DFT results

| formula | space group | system | theory | remark | result |
|---|---|---|---|---|---|
| clean Si(001)-(2×1) surface | - | reaction Si3H8(g) → SiH(SiH3)2* + H* (dissociative adsorption) at neighbouring atoms of two dimers in one row (bare Si and bare Si), 2.36 nm² cell | rev-vdW-DF2//r²SCAN+rVV10 | r2SCAN+rVV10 missed its lab check on barriers; a barrierless path may exist; a state with two lone dangling bonds may have a lower, spin-polarized form | barrier height referenced to the adsorbed state 0.39 eV; transition state energy with respect to the isolated reactants -0.34 eV; Ea,rev 1.84 eV; overall energy barrier (largest rise from any state to a later one) 0.39 eV |
| hydroxylated anatase TiO2(001), with 4.7 terminal OH per nm² | - | N atom (in C5H16NSi, which has no bond to the surface; bonded to H, 2 C and Si; donating an H bond to O) of reacted SiMe3(NMe2) (turned into C5H16NSi (with H from the slab, with no bond to the surface)), coverage 0.78 per nm² | r²SCAN ΔSCF on r²SCAN+rVV10 geometries | its lab check passed, but had no case like this; the real surface's full reconstruction is left out; other products may be lower | N 1s binding energy (referenced to the vacuum level of the adsorbate-free surface, calibrated to one measured line) 406.60 eV |
| amorphous HfO2 with 6.7 OH/nm² | - | reaction MoO2Cl2 → MoO2Cl* + Cl* at a full inhibitor layer of (dimethylamino)trimethylsilane (bound by SiMe3(NMe2) + H* → SiC3H9* + C2H7N; 2.5 per nm²), 1.19 nm² cell | HSE06-D3(BJ)//r²SCAN+rVV10 | not checked against measurements; one patch of a glass that a learned potential made | TS energy relative to separated reactants -0.12 eV; surface reaction barrier starting from the adsorbed state 1.31 eV; inhibitor-induced shift in transition-state energy (inhibited minus uninhibited surface, each at its best site) 1.72 eV |
| gaseous NiCl | - | name: nickel monochloride | binary-encounter-Bethe (BEB) theory on Hartree-Fock orbitals with an ωB97M-V threshold | not checked against measurements; its ionization threshold is unsure; Hartree-Fock's electronic state may differ from DFT's; an electronic state is unsure | maximum of the total ionization cross section σ_ion(E) for electron collisions 7.46 Å²; E(σ_max) for electron-impact ionization 76 eV |
| A-lanthanum sesquioxide | - | vanadium at the La position | hybrid DFT (HSE06) | this method missed its lab check on levels | emission bandwidth at 300 K for electron capture by a center of charge +2 0.85 eV |
| a-InGaZnO4 | - | O atom (of those within 4 Å) whose 1s level changes most at an O vacancy (charge +2) | DFT (r2SCAN) | such values missed their lab check; a learned potential made the glass; some sites include a lasting rearrangement of the glass | size of the quadrupole coupling C_Q of ¹⁷O (mean over the 9 sites where it's bonded to 2 In, 1 Ga and 1 Zn) 2.83 MHz; mean magnitude of the ¹⁷O quadrupolar coupling constant C_Q over the 6 sites coordinated by 3 In and 1 Ga 2.95 MHz; mean magnitude of the ¹⁷O quadrupolar coupling constant C_Q over the 4 sites coordinated by 3 In and 1 Zn 2.54 MHz; mean magnitude of the ¹⁷O quadrupolar coupling constant C_Q over the 6 sites coordinated by 1 In and 2 Ga 5.60 MHz; size of the quadrupole coupling C_Q of ¹⁷O (mean over the 6 sites where it's bonded to 1 In, 1 Ga and 1 Zn) 5.36 MHz; size of the quadrupole coupling C_Q of ¹⁷O (mean over the 9 sites where it's bonded to 1 In, 1 Ga and 2 Zn) 2.73 MHz |
| copper dialuminide (CuAl2) | I4/mcm | Zr at the Cu position | optB86b-vdW on r²SCAN geometries | not checked against measurements | defect formation energy of dissolved Zr, chemical potentials fixed by bulk Zr and bulk Cu 1.54 eV |
| electron-impact fragmentation of free [CuBr]2 into the CuBr⁺ cation and the CuBr⁻ anion | - | - | ωB97M-V//ωB97X-D3(BJ) | not checked against measurements | thermodynamic threshold energy at 0 K 10.42 eV |
| reaction 2 Ni(tmeda)Cl2(g) + 4 Si2Cl6(g) → Ni2Si(s) + 2 tmeda(g) + 7 SiCl4(g) | - | tmeda: tetramethylethylenediamine | CCSD(T) with measured sublimation enthalpies and rev-vdW-DF2's formation energy of the solid | - | reaction enthalpy ΔH at T = 298 K -2.50 eV |
| Fe–Co pair (neutral atoms, isolated) | - | lowest electronic state found, spin-unrestricted | scalar-relativistic Hartree-Fock | unlike r2SCAN's | Nα − Nβ at R = 0.5 Å 5; Nα − Nβ at R = 0.8 Å 3; Nα − Nβ at R = 1.4 Å 3; Nα − Nβ at R = 1.5 Å 7; Nα − Nβ at R = 1.6 Å 7; Nα − Nβ at R = 1.8 Å 7 |
| gas-phase dissociation SiH2(OEt)⁻ → SiH2⁻ + OEt | - | - | ωB97M-V//ωB97X-D3(BJ) | not checked against measurements; a structure keeps a stray imaginary mode | ΔE of dissociation at 0 K 3.96 eV |
| gas-phase dissociation VO(OiPr)3⁻ → V(OiPr)3⁻ + O | - | - | ωB97M-V//ωB97X-D3(BJ) | not checked against measurements | ΔE of dissociation at 0 K 6.61 eV |
| amorphous multicomponent oxide with In, Ga and Zn cations in a mole ratio of 4:2:3 | - | In atom (with a share of the trapped electrons; neighbours O at 2.10, 2.11 and 2.16 Å; nearest metal Zn at 2.65 Å; 2.86 Å from the defect) at interstitial H (charge -1; as a hydroxyl; nearest metals In at 2.6 Å, In at 2.8 Å, Zn at 2.8 Å, In at 2.9 Å and Zn at 3.0 Å) | LAK on r²SCAN geometries | such values missed their lab check, which had only other elements; a learned potential made the glass; it may ionize in a larger cell; metals trap two of the electrons, and in HSE06 such forms are almost never as stable as charge +1 | C_Q (e²qQ/h) of ¹¹⁵In -266 MHz; asymmetry parameter of the nuclear quadrupole interaction 0.52 |
| SiBr3CH3 adsorbed on Si-terminated hexagonal MoSi2(10-11) | - | - | r²SCAN+rVV10//rev-vdW-DF2 | the same calculation in rev-vdW-DF2 missed its lab check on binding energies | harmonic Gibbs free energy of adsorption at 10 Pa and 200 °C 0.73 eV; harmonic Gibbs free energy of adsorption at 10 Pa and 300 °C 0.99 eV; harmonic Gibbs free energy of adsorption at 10 Pa and 400 °C 1.25 eV |
| bare (100) face of MgO | - | intact adsorbed H2O2, coverage 0.71 per nm² | r²SCAN on r²SCAN+rVV10 geometries | - | vacuum level (VL) shift due to the adsorbate, referenced to the adsorbate-free surface 0.54 eV |
| Al2O3 (amorphous) | - | one He atom, at one cell's bottleneck, in a ring of 4 Al and 4 O atoms, centred 1.82 Å from the nearest atom of the undisturbed glass, closest contact He to O 1.96 Å | rev-vdW-DF2 on r²SCAN+rVV10 geometries | not checked against measurements; a learned potential made the glass | permeation activation energy EP (maximum along the most favorable pathway through the glass, measured from the free gas) 2.02 eV; bottleneck energy of the easiest diffusion path through the glass, relative to the most stable site 1.93 eV |
| surface step CHCHC(C)O* + O* → CCHC(C)O* + OH* on the (10-15) face of ruthenium | - | - | r²SCAN+rVV10//rev-vdW-DF2 | not checked against measurements | ΔrE for separately adsorbed species 0.02 eV |
| gas-phase dissociative electron attachment e⁻ + SiCl2(NMe2)2 → SiCl2(NMe2)⁻ + NMe2 | - | - | B2GP-PLYP-D3(BJ)//ωB97X-D3(BJ) | not checked against measurements | thermodynamic threshold energy at 0 K 1.97 eV |
| amorphous SiO2 | - | one Ar atom, at one cell's bottleneck, in a ring of 9 Si and 9 O atoms, centred 2.57 Å from the nearest atom of the undisturbed glass, closest contact Ar to O 2.78 Å, at the transition state | r²SCAN+rVV10 | a learned potential made the glass | largest harmonic wavenumber of the guest species with the host immobilized 180 cm-1; harmonic wavenumber ν̃ of the 2nd highest guest mode in a rigid glass matrix 70 cm-1 |
| gas-phase electron-impact dissociative ionization Ca(O2CH) + e⁻ → O2CH⁺ (rearranged) + Ca + 2e⁻ | - | - | PBE0-D3(BJ)//ωB97X-D3(BJ) | not checked against measurements | thermodynamic threshold energy at 0 K 12.32 eV |
| fluorite-type CoSi2 | Fm-3m | Zr on Co's site next to a vacancy of Co, in the lowest form on its migration path | DFT (r2SCAN) | a rival form or path lies close; not checked against measurements | relaxation volume ΔV_rel 12.3 Å3 |
| β-Si3N4(0001) with 6.0 Cl and 6.0 NH per nm² | - | reaction Cl* + BuSH → SBu* + HCl (BuSH = butanethiol), 1.50 nm² cell, gas at 10 Pa | transition-state theory on ωB97M-V//r²SCAN+rVV10 | not checked against measurements | Arrhenius activation energy for desorption of the gaseous product at 250 °C 0.13 eV; log10 k_des (k_des in s⁻¹) for the gaseous product at 250 °C 13.0 |
| an isolated pair of neutral H and Hf atoms | - | lowest electronic state found, head-on collision, by centre-of-mass energy | scalar-relativistic PBE0 | not checked against measurements | r_min(E = 300 eV) 0.3649 angstrom; r_min(E = 1000 eV) 0.2211 angstrom; r_min(E = 3000 eV) 0.1273 angstrom |
| SiHBr2* → SiBr2* + H* on the Si-terminated TaSi2(10-12) surface | - | - | harmonic transition-state theory on RPBE//rev-vdW-DF2 | - | log10 of the forward rate constant in s⁻¹ at 200 °C 11.6; log10 of the forward rate constant in s⁻¹ at 300 °C 11.9; log10 of the forward rate constant in s⁻¹ at 400 °C 12.2; log10 kb (s⁻¹ per site, unit coverages) at 300 °C 10.9 |
| bare W(110) | - | reaction HfCp(NMe2)3 → C11H22HfN3* + H* (by C-H scission; HfCp(NMe2)3 = (cyclopentadienyl)tris(dimethylamido)hafnium) at a full inhibitor layer of 1,3-dimethylimidazol-2-ylidene (bound by IMe → C5H7N2* + ½ H2; 3.4 per nm²), less one molecule per cell,, 1.48 nm² cell, gas at 10 Pa | transition-state theory on rev-vdW-DF2//r²SCAN+rVV10 | not checked against measurements; its electronic state is in doubt; with estimated vibrations | Arrhenius activation energy of the reaction from the adsorbed state at 250 °C 0.22 eV; log10 of the surface reaction rate constant relative to the adsorbed state, k in s⁻¹, T = 250 °C 6.1 |
| Ir | Fm-3m | free-standing 2.32 nm thick (110) film, 17 atomic layers, 300 K, current along [1-10] | PBEsol + non-self-consistent spin-orbit coupling on rescaled r²SCAN geometries | not checked against measurements | G_ball/W (ΔEF = -0.2 eV) 39.1 G₀/nm; G_ball/W (ΔEF = -0.1 eV) 39.8 G₀/nm; G_ball/W (ΔEF = +0.1 eV) 41.9 G₀/nm; G_ball/W (ΔEF = +0.2 eV) 42.1 G₀/nm |
| Ge-site-doped SiGe (F-43m) with 7.3×10²⁰ Sn atoms per cm³ (3.12% of that sublattice) | - | ordered alloy, periodic array of neutral dopants, at the undoped r2SCAN lattice, no spin-orbit coupling | TASK on r²SCAN geometries | not checked against measurements | L-valley energy relative to the conduction band minimum in the undoped host 0.541 eV; change from undoped to doped in the band-edge-referenced energy of the L conduction valley 0.020 eV |
| N–Pt pair (neutral atoms, isolated) | - | lowest electronic state found, relative to the separate atoms | scalar-relativistic PBE0 | not checked against measurements; lacks spin-orbit coupling, which matters here | V(r = 1.4 Å) -0.560 eV; V(r = 1.5 Å) -2.630 eV |
| reaction Al(CH3)2* + CuCl* → Al(CH3)2Cl* + Cu* on Cu(111) | - | - | harmonic transition-state theory on r²SCAN+rVV10//rev-vdW-DF2 | the same calculation in rev-vdW-DF2 missed its lab check on barriers; the path may rise further; only an estimate, as no saddle converged | log10 kb (s⁻¹ per site, unit coverages) at 300 °C 12.8 |
| bare (110)-oriented molybdenum surface | - | C atom (bonded to 3 H and Si; one of 3 alike) of intact adsorbed SiMe3(NMe2), coverage 0.89 per nm² | PBEsol ΔSCF on r²SCAN+rVV10 geometries | its lab check passed, but had no case like this; at best metastable, as a reacted form is lower | BE(C 1s) relative to the Fermi edge with single-line experimental calibration 284.35 eV |
| substitutional As on Si sites at the (112)[1-10] symmetric tilt grain boundary of C11b-WSi2 | - | substituting on the most open Si site, one solute atom per 0.82 nm² | DFT (r2SCAN) | not checked against measurements | segregation energy relative to a substitutional site in bulk WSi2 (negative = favorable segregation) -0.40 eV |
| rutile MgF2 | P42/mnm | interstitial C | DFT (r2SCAN) | - | QTAIM charge of the C atom with the defect in the +4 charge state 2.63 e; QTAIM charge of the C atom with the defect in the +2 charge state 1.23 e; QTAIM charge of the C atom with the defect in the 0 charge state -0.16 e; QTAIM charge of the C atom with the defect in the -1 charge state -0.90 e |